DFT results

vdW-DF3-opt1 gives triclinic O8PdPtTc2 (P-1) (remark: doubtful: it includes the strain energy of another functional's geometry) a mixing energy relative to TcPdO4 and TcPtO4 in the P21/c structure of -2.399 meV per atom.